Formula  System  Theory  Remark  Transition-state energy relative to that on the clean surface, both referenced to the gas phase [eV]
loss of one N atom from adsorbed N2O to the Rh(111) surface, leaving NO* and N*, at an oxygen precoverage of 9.9 atoms per nm²  supercell area of 1.01 nm²  RPBE//rev-vdW-DF2  the barrier may be far too high, as the path may not begin at the reactant's lowest pose; the layer rearranges into a higher form than its reference, and a lower one may exist; the search may have missed a lower arrangement of the layer; the saddle is mainly another motion than the bond's breaking; it binds differently on the clean surface  1.35
reaction Ir(MeCp)(chd)* → Ir(MeCp)* + chd* on Ir(211) precovered with 1.6 (MeCp) per nm²  1.82 nm² cell, chd: 1,3-cyclohexadiene  RPBE//rev-vdW-DF2  the clean surface's value is doubtful  3.57
N2H4* → 2 NH2* on acac-precovered Mo(110) (2.3 acac/nm²)  1.75 nm² cell, acac: acetylacetonate  optB88-vdW//rev-vdW-DF2  the same calculation in rev-vdW-DF2 missed its lab check on clean surfaces' barriers; the layer has a lower arrangement that the search missed; the clean surface's cell may differ in width  0.04
reaction H2O* → OH* + H* on Ru(10-15) precovered with 2.2 TMM per nm²  1.35 nm² cell, tmm: trimethylenemethane  rev-vdW-DF2  this method missed its lab check on clean surfaces' barriers; the layer has a lower arrangement that the search missed; counts from the reactant's rearranged layer; the search may have missed a lower arrangement of the layer  0.39